Formula & Symmetry & Theory & Formation energy per atom [eV atom⁻¹] & experiment \\
\hline
InLa2Rb3S6 & C2/m & r2SCAN+rVV10 & -1.79 & - \\
AlCu & Pm-3m & DFT-r2SCAN & -0.17 & AlCu (C2/m): formation enthalpy = -9.8 kcal/mol (298 K) \\
Cs2Mo2O5(HAsO4)2·H2O & P-1 & DFT-r2SCAN & -1.69 & - \\
FeRh6Cu & P4/mmm & DFT-r2SCAN & -0.02 & - \\
CuRhRuSi & F-43m & DFT-r2SCAN & -0.39 & - \\
PuKCl6 & C2/m & r2SCAN+rVV10 & -1.91 & - \\
Sm2Fe12P7 & P-6 & DFT-r2SCAN & -0.54 & - \\
TbAlTeO6 & P312 & DFT-r2SCAN & -2.60 & - \\
HfIrAl & Cmcm & DFT-r2SCAN & -1.00 & - \\
AlFe6Ge & P4/mmm & DFT-r2SCAN & -0.13 & - \\
Sc4Sb3Se & Pmm2 & DFT-r2SCAN & -1.28 & - \\
PuSr2Cs2O6 & C2/m & DFT-r2SCAN & -2.62 & - \\
InZnCu6 & P-6m2 & DFT-r2SCAN & -0.02 & - \\
Sr5Ba & P-62m & DFT-r2SCAN & -0.04 & - \\
Sn2CuMg3Y3 & P-62m & DFT-r2SCAN & -0.57 & - \\
RuAgF5 & C2/c & DFT-r2SCAN & -1.78 & - \\